Within DFT-r2SCAN, orthorhombic ordered W0.125Mo0.875 in Cmmm is found to have a cell volume per atom of 15.7 A^3/atom.
tetragonal Cu4Ni in I4/m was studied in PET-OMAD-S (machine-learned potential), where its cell volume per atom equals 11.1 A^3/atom.
Within DFT (LDA), rock-salt ZnO in Fm-3m (uniaxial [001] strain of +1%) is found to have a strain-induced change in total energy of 0.445 meV per atom and a σ_uniaxial (tensile > 0) of 1.511 GPa.
monoclinic ordered In0.25Al0.75As0.25Sb0.75 in Pm was studied in DFT-r2SCAN, where its average nearest-neighbor distance around Al (CN = 4) equals 2.638 Å.
orthorhombic AuLi4NI2 in Immm was studied in DFT-r2SCAN (remark: doubtful: two programs disagree under PBEsol; without LO-TO splitting), where its highest Γ-point phonon frequency equals 633 cm^-1.
tetragonal Bi2SmO4Cl in P4/mmm was studied in PBEsol+D3(BJ)+U (remark: doubtful: the cell isn't fully relaxed), where its magnetization M equals 0.62 μB/atom.
Within r²SCANh, cubic PbZr3Sr4O12 in Im-3m is found to have a computed bandgap of 4.20 eV.
Within rVV10, As2OSe2 in C2/m is found to have a me* of 0.34 m_e.
Within HISS, tetragonal Ga4BSb5 in I-4 is found to have a computed bandgap of 1.37 eV.
tetragonal BiTaO5 in P4/n was studied in optB88-vdW, where its computed bandgap equals 0.33 eV.
Within HISS+SOC, rutile IrO2 (uniaxial [100] strain of +2%) is found to have an electronic density of states near the Fermi level (within about 0.2 eV) of 0.166 states/eV per atom, a strain-induced change in total energy of 1.782 meV per atom and a σ_uniaxial (tensile > 0) of 2.841 GPa.
monoclinic InAl2As2Bi in Pm was studied in DFT (LDA), where its cell volume per atom equals 26.5 A^3/atom.